monoclinic HfO2 (P21/c), Sr on Hf's site next to Ta on Hf's site, charge 0, spin 1/2, about C1 symmetry, nucleus: Sr with 7 O at 2.32 to 2.47 Å, part of the defect, 2.37 Å from the atom with the most spin; DD-PBE0 on HSE06 geometries; atomic spin population (Voronoi partitioning): 0.017 electrons
4H-silicon carbide, substitutional vanadium on the Si site adjacent to a C self-interstitial, 4H polytype, charge +1, spin 1, on the quasi-cubic site of Si, about C3v symmetry, nucleus: Si with 4 C at 1.85 to 1.96 Å and 1 V at 2.58 Å, 2.58 Å from the atom with the most spin, mean of 3 alike; PBEsol on HSE06 geometries (remark: the ground state is unsure); atomic spin population (Voronoi partitioning): 0.025 electrons
ordered Hf0.5Zr0.5O2 (No. 7), substitutional Al on the Zr site adjacent to substitutional La on the Hf site, polar orthorhombic phase, Hf and Zr in alternate (001) planes, charge -1, spin 1/2, about C1 symmetry, nucleus: Hf with 7 O at 2.05 to 2.20 Å, 3.27 Å from the atom with the most spin; r²SCAN on HSE06 geometries (remark: this charge is never the stable one); atomic spin population (Voronoi partitioning): -0.005 electrons
diamond cubic silicon (No. 227), substitutional S adjacent to substitutional S, charge +1, spin 1/2, about D3d symmetry, nucleus: Si with 4 Si at 2.35 to 2.37 Å, 3.8 Å from the atom with the most spin, mean of 12 alike; DFT-HSE06 (remark: probably depends on the cell's size; sensitive to the k-mesh); atomic spin population (Voronoi partitioning): 0.008 electrons; atomic s spin population ρ_s (PAW sphere): 0.001 electrons; site-projected net spin of p character (PAW sphere): 0.001 electrons
monoclinic zirconia (No. 14), substitutional Ca on the Zr site adjacent to a vacant O site, charge -1, spin 1/2, on the O site with 3 Zr at a mean 2.09 Å, about C1 symmetry, nucleus: Zr with 6 O at 2.04 to 2.26 Å, with the most spin; PBEsol on HSE06 geometries; atomic spin population (Voronoi partitioning): 0.317 electrons
zinc-blende Si0.5Ge0.5, interstitial Zn, an ordered alloy, charge +1, spin 1/2, about Td symmetry, nucleus: Ge with 4 Si at 2.40 Å, 4.81 Å from the atom with the most spin, mean of 4 alike; DFT-HSE06; atomic spin population (Voronoi partitioning): 0.000 electrons; atomic s spin population ρ_s (PAW sphere): 0.001 electrons; site-projected net spin of p character (PAW sphere): -0.001 electrons
diamond-cubic germanium, monovacancy adjacent to interstitial H, at the measured lattice, charge -2, spin 1/2, about Cs symmetry, nucleus: Ge with 4 Ge at 2.45 to 2.46 Å, 4.27 Å from the atom with the most spin, mean of 2 alike; DFT-HSE06 (remark: probably depends on the cell's size; sensitive to the k-mesh); atomic spin population (Voronoi partitioning): 0.019 electrons; atomic s spin population ρ_s (PAW sphere): 0.001 electrons; site-projected net spin of p character (PAW sphere): 0.011 electrons